When an O atom (bonded to 1 In and 2 Ga; 3.57 Å from the defect) at an O vacancy holding one H (charge +1; as H on metal; the missing O was bonded to 1 In and 2 Ga; nearest metals Ga at 1.5 Å, Ga at 2.0 Å, In at 2.5 Å, In at 3.2 Å and Ga at 3.6 Å) in amorphous InGaZnO4 (cooled at 3 K/ps) is calculated with DFT (r2SCAN) (remark: not checked against measurements; a learned potential made the glass; includes a lasting rearrangement of the glass; without the cell's charged background, about 0.2 eV higher per unit of positive charge; with the core hole its sign may differ), the initial-state contribution to the O 1s binding energy shift from the average over O atoms in the defect-free film is 0.38 eV and the defect-induced initial-state shift in the O 1s binding energy of the same atom is 0.19 eV.